{"formula": "Cd2ZnN2", "sg": "I4/mmm", "xc": "DFT-PBE", "density of states within about 0.2 eV of the Fermi level [states/eV per atom]": 0.094}
{"formula": "Pb2FeNbO6", "sg": "P4/mmm", "case": "+1.6% [001] uniaxial strain", "xc": "revTPSS", "density of states within about 0.2 eV of the Fermi level [states/eV per atom]": 0.265, "spin polarisation near the Fermi level [%]": -43.23, "largest spin moment on one atom [μB]": 3.455, "measured": "unstrained PbFe0.5Nb0.5O3 (alloy, rhombohedral perovskite, R3): ordered moment 2.55 μB (polycrystal, for Fe, 4.2 K, neutron diffraction)"}
{"formula": "MnFe", "sg": "P4/mmm", "xc": "DFT-PBEsol", "remark": "doubtful: the run may have ended in a false, metastable or unconverged electronic or spin state", "density of states within about 0.2 eV of the Fermi level [states/eV per atom]": 1.504, "mean Fermi velocity [10⁵ m/s]": 3.207}
{"formula": "LaAg", "sg": "Pm-3m", "xc": "DFT-r2SCAN", "density of states within about 0.2 eV of the Fermi level [states/eV per atom]": 0.836, "mean Fermi velocity [10⁵ m/s]": 5.345}
{"formula": "Zn2Sn2C3", "sg": "R3m", "xc": "DFT-PBEsol", "density of states within about 0.2 eV of the Fermi level [states/eV per atom]": 0.146}
{"formula": "BeCe2As2Te", "sg": "P-6m2", "xc": "DFT-PBEsol", "remark": "doubtful", "density of states within about 0.2 eV of the Fermi level [states/eV per atom]": 2.253, "spin polarisation near the Fermi level [%]": 97.35}
{"formula": "InBAsP", "sg": "Pmm2", "xc": "PW91", "density of states within about 0.2 eV of the Fermi level [states/eV per atom]": 0.259}
{"formula": "HfSnTe4", "sg": "P3m1", "xc": "DFT-PBE", "density of states within about 0.2 eV of the Fermi level [states/eV per atom]": 0.363}
{"formula": "CsCl-type MgLi", "xc": "DFT-PBE", "density of states within about 0.2 eV of the Fermi level [states/eV per atom]": 0.414, "mean Fermi velocity [10⁵ m/s]": 8.962, "shear modulus (Hill average) [GPa]": 16.98, "Young's modulus (Hill average) [GPa]": 41.86, "elastic constant C11 [GPa]": 36.36, "elastic constant C12 [GPa]": 20.93}
{"formula": "IrCu2Al3", "sg": "Fmm2", "case": "under an applied pressure of 6 GPa", "xc": "DFT (LDA)", "density of states within about 0.2 eV of the Fermi level [states/eV per atom]": 0.317}
{"formula": "bct Sn", "sg": "I4/mmm", "case": "initial structure: I4/mmm", "xc": "WC", "density of states within about 0.2 eV of the Fermi level [states/eV per atom]": 0.549}
{"formula": "PdAu2Cu", "sg": "P3m1", "case": "at 8 GPa", "xc": "revTPSS", "density of states within about 0.2 eV of the Fermi level [states/eV per atom]": 0.398}
{"formula": "Pd2GeSi", "sg": "Pmn21", "xc": "DFT-PBEsol", "density of states within about 0.2 eV of the Fermi level [states/eV per atom]": 0.288}
{"formula": "NbPtS4", "case": "ultrathin sheet", "xc": "DFT-PBE", "remark": "doubtful: the average over energy may be far from the value at the Fermi level itself, and can even change the other way", "density of states within about 0.2 eV of the Fermi level [states/eV per atom]": 0.597}
{"formula": "In4GaSb5", "sg": "R3m", "xc": "DFT-PBEsol", "remark": "doubtful", "density of states within about 0.2 eV of the Fermi level [states/eV per atom]": 0.027}
{"formula": "CaF2-type NiSi2", "xc": "RPBE", "density of states within about 0.2 eV of the Fermi level [states/eV per atom]": 0.291, "mean Fermi velocity [10⁵ m/s]": 6.714}
{"formula": "PNbC2", "sg": "P63mc", "xc": "DFT-r2SCAN", "density of states within about 0.2 eV of the Fermi level [states/eV per atom]": 0.658}
{"formula": "Na3Cu2", "sg": "P4/mmm", "case": "under an applied pressure of 2 GPa", "xc": "DFT-PBEsol", "density of states within about 0.2 eV of the Fermi level [states/eV per atom]": 0.307}
{"formula": "NaAgO4", "sg": "P2/m", "case": "in the unit cell of NaLiO4", "xc": "DFT-PBEsol", "remark": "doubtful: the average over energy may be far from the value at the Fermi level itself, and can even change the other way", "density of states within about 0.2 eV of the Fermi level [states/eV per atom]": 0.531}
{"formula": "PbSnSeTe", "sg": "P3m1", "case": "in the unit cell of PbHgSeTe", "xc": "DFT (LDA)", "remark": "doubtful", "density of states within about 0.2 eV of the Fermi level [states/eV per atom]": 0.092}
{"formula": "TaVS5", "sg": "I4mm", "case": "at 6 GPa", "xc": "DFT-PBEsol", "density of states within about 0.2 eV of the Fermi level [states/eV per atom]": 0.501}
{"formula": "Cd3Ag3AsP2", "sg": "P-6", "xc": "DFT-PBE", "density of states within about 0.2 eV of the Fermi level [states/eV per atom]": 0.308}
{"formula": "TaMoN2", "sg": "Pmm2", "xc": "DFT-PBEsol", "density of states within about 0.2 eV of the Fermi level [states/eV per atom]": 0.393, "mean Fermi velocity [10⁵ m/s]": 4.392}
{"formula": "Si3CGe2", "sg": "P3m1", "case": "under biaxial strain of +2.25% in the (0001) plane", "xc": "DFT (LDA)", "remark": "doubtful", "density of states within about 0.2 eV of the Fermi level [states/eV per atom]": 0.107}